2H-tungsten disulfide, Hf on the W site (Hf_W)
functional: r²SCAN+rVV10 with HSE06 band edges
N_unpaired (q = 0): 0.00
N_unpaired (q = -1): 1
N_unpaired (q = -2): 0.00

zincite (zinc oxide), Cu on the Zn site neighboring Al on the Zn site (Cu_Zn–Al_Zn)
functional: PBE0
association energy (> 0 is attractive) for (Al_Zn-Cu_Zn)^+1 from Al_Zn^+1 + Cu_Zn^0: 0.10 eV

Bi2O2.833S0.167 in P21/c, random alloy
functional: r²SCAN
mixing enthalpy: 23.2 meV atom⁻¹
interaction parameter Ω: 0.737 eV per shared site
volumetric mass density: 8.86 g cm⁻³
(V − V_Vegard)/V_Vegard: 2.1 %

ZB indium phosphide, Cu on the In site (Cu_In), Δμ at the growth limit of lowest defect ΔHf
functional: r²SCAN+rVV10 with HSE06 band edges
remark: further charges may be stable
formation energy with the Fermi level at midgap: 1.50 eV